{"compound": "VCrRhIr", "space_group": "No. 47", "method": "DFT (r2SCAN)", "resistivity times mean free path along worst axis [×10⁻¹⁶ Ω m²]": 13.0}
{"compound": "Y2CuAuSn2", "space_group": "No. 6", "method": "DFT (r2SCAN)", "resistivity times mean free path along worst axis [×10⁻¹⁶ Ω m²]": 177}
{"compound": "Mg5Ag6Au", "space_group": "Immm", "method": "DFT (r2SCAN)", "resistivity times mean free path along worst axis [×10⁻¹⁶ Ω m²]": 13.1}
{"compound": "La2Cu4GaAl", "space_group": "No. 164", "method": "DFT (r2SCAN)", "resistivity times mean free path along worst axis [×10⁻¹⁶ Ω m²]": 16.7}
{"compound": "Mn2AsO6", "space_group": "No. 150", "method": "r²SCAN+U", "resistivity times mean free path along worst axis [×10⁻¹⁶ Ω m²]": 213, "spin polarisation of current [%]": 100}
{"compound": "Mn2PtAl", "space_group": "No. 119", "method": "DFT (r2SCAN)", "resistivity times mean free path along worst axis [×10⁻¹⁶ Ω m²]": 32.5}
{"compound": "HfPTe", "space_group": "No. 71", "method": "DFT (r2SCAN)", "resistivity times mean free path along worst axis [×10⁻¹⁶ Ω m²]": 214}
{"compound": "Ta5GaP2", "space_group": "No. 140", "method": "DFT (r2SCAN)", "resistivity times mean free path along worst axis [×10⁻¹⁶ Ω m²]": 14.9}
{"compound": "Sc2Pt4SnSi", "space_group": "No. 38", "method": "DFT (r2SCAN)", "resistivity times mean free path along worst axis [×10⁻¹⁶ Ω m²]": 77.1}
{"compound": "RhPt2Ge3", "space_group": "No. 167", "method": "DFT (r2SCAN)", "resistivity times mean free path along worst axis [×10⁻¹⁶ Ω m²]": 14.0}
{"compound": "Zr6ZnIn", "space_group": "No. 123", "method": "DFT (r2SCAN)", "resistivity times mean free path along worst axis [×10⁻¹⁶ Ω m²]": 14.6}
{"compound": "Ba4PdPt3", "space_group": "No. 25", "method": "DFT (r2SCAN)", "resistivity times mean free path along worst axis [×10⁻¹⁶ Ω m²]": 329}